At the r2SCAN+rVV10//rev-vdW-DF2 level, Al(CH3CH(CH2)CH3)2(Me-amd) adsorbed on Al/Cu-terminated θ-CuAl2(101) (Me-amd: N,N'-dimethylacetamidinate) (remark: the same calculation in rev-vdW-DF2 missed its lab check on binding energies) shows a harmonic Gibbs free energy of adsorption at 10 Pa and 200 °C of -0.18 eV, a harmonic Gibbs free energy of adsorption at 10 Pa and 300 °C of 0.14 eV and a harmonic Gibbs free energy of adsorption at 10 Pa and 400 °C of 0.47 eV.
According to DD-PBE0 on r2SCAN geometries, an extra In atom in amorphous SiOₓ with x = 1.75 (defect charge +1, EF at mid-gap, mean over cells (lowest-energy site in each)) (remark: not checked against measurements; the glass is a bond-switching model) has a solution energy relative to an isolated In atom of -1.21 eV.
At the rev-vdW-DF2 level, the dissociation step *Al(CH3)3Cl → *Al(CH3)2Cl + *CH3 on the (0001) facet of Ru (remark: this method missed its lab check; a bond is so stretched that an adsorbate may be little more than its pieces; the top lies below the separated reactants or products) shows an activation energy (Ea) relative to the adsorbed reactant state of 0.10 eV.
According to HSE06 band edges on the r2SCAN+rVV10 line-up, an orthorhombic (Pca2_1) Hf0.5Zr0.5O2(001) ferroelectric capacitor with W(110) electrodes at zero bias (film thickness 8 cation layers, ordered cations, bcc W constrained to the film's in-plane lattice, abrupt junctions, one domain, P vs. cubic fluorite, top interface fully Sc-substituted in its last cation plane and deficient by 1/2 O per cation of that plane, P toward the bottom electrode) (remark: this method missed its lab check) has an electron barrier height for polarization directed away from the interface of 2.82 eV, a Φn (P pointing toward the interface) of 2.45 eV, a Schottky barrier for holes ΦBp (P away from the contact) of 2.96 eV and a hole injection barrier at the electrode to which the polarization points of 3.32 eV.